DFT results

Formula & Symmetry & System & Method & Remark & Surface energy [J/m²] & observed \\
\hline
Sr₂TiSnO₆ & I4/m & (100) surface plane, thickness t = 5.6 Å & rigid-ion Morse (force field) & doubtful & 1.4 & - \\
fluorite-type strontium dichloride & Fm3̄m & (111) surface plane, thickness t = 16.0 Å & PW91 & doubtful: it includes the strain energy of another functional's geometry & 0.1 & - \\
monoclinic AlGaO3 & C2/m & (100) surface, 11.8 Å film & GGA-PBEsol & - & 0.6 & - \\
Zr₂Al & I4/mcm & (101) surface plane, thickness t = 16.9 Å & PET-MAD-S 1.6 (machine-learned potential) & - & 1.8 & - \\
InBP₂ & R3m & (112̄0) surface plane, thickness t = 7.4 Å & revPBE+D3(BJ) & doubtful: it includes the strain energy of another functional's geometry & 0.5 & - \\
YB2C2 & P4/mbm & (101) surface, 8.8 Å film & r2SCAN meta-GGA & doubtful: it includes the strain energy of another functional's geometry & 2.0 & - \\
Hf4N3 & I4/mmm & (100) surface, 6.7 Å film & r2SCAN meta-GGA & - & 1.7 & - \\
CdZnSSe & R3m & (112̄0) surface plane, thickness t = 8.0 Å & Stillinger-Weber (force field) & - & 0.9 & - \\
LiCuBr₂ & Pmn2₁ & (100) surface plane, thickness t = 6.0 Å & GGA-PBEsol & - & 0.1 & - \\
SrZrO₃ (strontium zirconium trioxide) & Pnma & (100) surface plane, thickness t = 8.7 Å & PET-MAD-S 1.6 (machine-learned potential) & - & 1.4 & - \\
NiAs-type iron monoselenide & - & (112̄0) surface plane, thickness t = 3.8 Å & MACE-MPA-0 (machine-learned potential) & - & 0.1 & - \\
PtCuAl4 & I422 & (100) surface, 9.1 Å film & WC & - & 1.6 & - \\
FeCo₂Zn & P4/mmm & (110) surface plane, thickness t = 4.0 Å & PET-OMat-S (machine-learned potential) & - & 1.9 & - \\
MgZnSSe & P3m1 & (112̄0) surface plane, thickness t = 4.1 Å & PBE+U & doubtful: it includes the strain energy of another functional's geometry & 0.4 & - \\
TaTi & Pm3̄m & (110) surface plane, thickness t = 4.6 Å & rev-vdW-DF2 & doubtful: it includes the strain energy of another functional's geometry & 2.1 & - \\
WP₂ (tungsten diphosphide) & C2/m & (100) surface plane, thickness t = 14.8 Å & GGA-PBE & doubtful: it includes the strain energy of another functional's geometry & 1.5 & - \\
tetragonal double perovskite Sr₂GaSbO₆ & - & (100) surface plane, thickness t = 11.0 Å & WC & doubtful: it includes the strain energy of another functional's geometry & 1.3 & - \\
LiFeSSe & P3m1 & (11-20) surface, 5.3 Å film & DFT-LDA & doubtful & 0.4 & - \\
zinc-blende AlAs & F-43m & (110) surface, 14.2 Å film & GGA-PBE & - & 0.7 & - \\
hcp titanium & - & (0001) surface plane, thickness t = 13.9 Å & SCAN & doubtful: it includes the strain energy of another functional's geometry & 2.2 & Ti (P63/mmc): mean surface energy 1.7 J/m² \\
low cristobalite (silicon(IV) oxide) & - & (001) surface plane, thickness t = 15.5 Å & BKS (force field) & - & 3.1 & SiO2 (amorphous): mean surface energy 0.259 J/m² (296 K, surface in air, HF solution calorimetry) \\
W₂Ag & P3̄m1 & (112̄0) surface plane, thickness t = 6.9 Å & SevenNet-l3i5 (machine-learned potential) & - & 2.7 & - \\
AlN (aluminium nitride) & Fm3̄m & (110) surface plane, thickness t = 8.6 Å & SCAN & - & 3.5 & - \\
Pd₂Si (dipalladium silicide) & P6̄2m & (101̄0) surface plane, thickness t = 11.2 Å & GGA-PBEsol & - & 1.7 & - \\